Simulation summary

Q: What does DFT (r2SCAN) give for a neutral H interstitial in Nb5SiAs2 in C2/c (32-atom cell, from the pure elements)?
A: The ΔE$_f$ is 0.14 eV.

Task: estimate the DFT (r2SCAN) result for neutral radium on the calcium site in PtCaRa$_2$O$_6$ in Fm-3m (40-atom supercell, referenced to the pure elements).
Answer: ΔE$_f$ 4.17 eV

Task: estimate the DFT (PBEsol) result for a neutral oxygen vacancy (site 2 of 4) in SnZnO$_3$ in Pnc2 (40-atom supercell, referenced to the pure elements).
Answer: ΔE$_f$ 3.27 eV

Q: What does DFT-LDA give for a neutral O interstitial in Pd3In2S2 in R-3m (28-atom cell, from the pure elements) (remark: doubtful: it includes the strain energy of another functional's geometry)?
A: The ΔE$_f$ is -0.90 eV.

Q: What does DFT (r2SCAN) give for a neutral oxygen vacancy (next to 1 Mo) in In$_2$MoSbO$_8$ in Cmmm (24-atom supercell, referenced to the pure elements) (remark: not the ground state)?
A: The ΔE$_f$ is 4.46 eV.

Task: estimate the DFT (PBEsol) result for a neutral native fluorine interstitial in Zn$_3$CaF$_8$ in Cm (36-atom supercell, referenced to the pure elements).
Answer: ΔE$_f$ 0.40 eV

Task: estimate the OFR2 result for neutral carbon in an interstitial position in Zn$_7$Rh in Fm-3m (supercell of 32 atoms, under zinc-rich conditions) (remark: doubtful: it includes the strain energy of another functional's geometry).
Answer: ΔE$_f$ 2.75 eV

Q: What does hybrid DFT (HSE06) give for a neutral native selenium interstitial in ZnY$_4$Se$_3$ in Pm-3m (32-atom supercell, referenced to the pure elements) (remark: doubtful: it includes the strain energy of another functional's geometry)?
A: The ΔE$_f$ is 0.53 eV.

Task: estimate the DFT (r2SCAN) result for a neutral yttrium vacancy (site 2 of 3) in Y$_4$S$_3$O$_4$ in Amm2 (33-atom supercell, referenced to the pure elements).
Answer: ΔE$_f$ 11.61 eV

Task: estimate the BEEF-vdW result for a neutral germanium vacancy (site 1 of 8) in Sn$_5$Ge$_8$Si in Cm (42-atom supercell, referenced to the pure elements) (remark: doubtful: it includes the strain energy of another functional's geometry).
Answer: ΔE$_f$ 0.73 eV

Task: estimate the DFT (r2SCAN) result for a neutral selenium vacancy in ordered Cd$_{0.75}$Zn$_{0.25}$S$_{0.5}$Se$_{0.5}$ in Amm2 (32-atom supercell, referenced to the pure elements) (remark: doubtful: it includes the strain energy of another functional's geometry).
Answer: ΔE$_f$ 2.82 eV

Task: estimate the DFT (PBEsol) result for a neutral indium vacancy in InZnCoZr in F-43m (32-atom supercell, referenced to the pure elements).
Answer: ΔE$_f$ 1.03 eV

Q: What does DFT (r2SCAN) give for a neutral indium vacancy in InYSe$_3$ in R-3 (30-atom supercell, referenced to the pure elements)?
A: The ΔE$_f$ is 4.94 eV.

Task: estimate the hybrid DFT (HSE06) result for the neutral phosphorus self-interstitial in CsTaP2O8 in C2/m, monoclinic (48-atom cell, from the pure elements) (remark: doubtful: it includes the strain energy of another functional's geometry).
Answer: ΔE$_f$ 3.37 eV

Q: What does r2SCAN+SOC give for a neutral gallium vacancy in GaCuLa in P31m (27-atom supercell, referenced to the pure elements) (remark: doubtful: it includes the strain energy of another functional's geometry)?
A: The ΔE$_f$ is 1.98 eV.

Q: What does optB88-vdW give for a neutral Pt-on-Ge antisite (8-fold site) in Pt6Ge3Si in C2/m (30-atom cell, from the pure elements) (remark: doubtful: it includes the strain energy of another functional's geometry)?
A: The ΔE$_f$ is 0.29 eV.

Q: What does DFT (PBEsol) give for a neutral In vacancy in InCuGa2O4 in C2/m (32-atom cell, from the pure elements)?
A: The ΔE$_f$ is 0.47 eV.

Task: estimate the hybrid DFT (HSE06) result for a neutral selenium vacancy (site 3 of 5) in Zn$_6$MgSe$_5$Te$_2$ in R3m (42-atom supercell, referenced to the pure elements) (remark: doubtful: it includes the strain energy of another functional's geometry).
Answer: ΔE$_f$ 3.95 eV

Task: estimate the hybrid DFT (HSE06) result for neutral hydrogen in an interstitial position in Bi$_3$In$_{13}$ in Amm2 (supercell of 32 atoms, under bismuth-rich conditions) (remark: doubtful: it includes the strain energy of another functional's geometry).
Answer: ΔE$_f$ 0.80 eV

Q: What does hybrid DFT (HSE06) give for a neutral tellurium vacancy (site 2 of 3) in ordered Cd$_{0.25}$Zn$_{0.75}$S$_{0.25}$Te$_{0.75}$ in Pm (32-atom supercell, referenced to the pure elements) (remark: doubtful: it includes the strain energy of another functional's geometry)?
A: The ΔE$_f$ is 3.36 eV.

Q: What does DFT-LDA give for a neutral tantalum vacancy (13-fold site) in Ni$_2$Ta$_3$ in I4/mmm (supercell of 25 atoms, under tantalum-rich conditions) (remark: doubtful: it includes the strain energy of another functional's geometry)?
A: The ΔE$_f$ is 3.82 eV.

Task: estimate the DFT (PBEsol) result for neutral silicon on the magnesium site (next to 2 Mg, 8 Rh and 4 Si) in Rh$_3$Mg$_2$Si in Cmmm (36-atom supercell, referenced to the pure elements).
Answer: ΔE$_f$ -1.14 eV

Q: What does r2SCAN+D3(BJ)+SOC give for a neutral tantalum vacancy (site 1 of 2) in Ta$_3$ZrC$_4$ in I4/mmm (40-atom supercell, referenced to the pure elements) (remark: doubtful: it includes the strain energy of another functional's geometry)?
A: The ΔE$_f$ is 4.97 eV.

Q: What does hybrid DFT (HSE06) give for a neutral germanium vacancy in Ga$_3$PtSc$_2$YGe$_2$ in Amm2 (36-atom supercell, referenced to the pure elements) (remark: doubtful: it includes the strain energy of another functional's geometry)?
A: The ΔE$_f$ is 1.25 eV.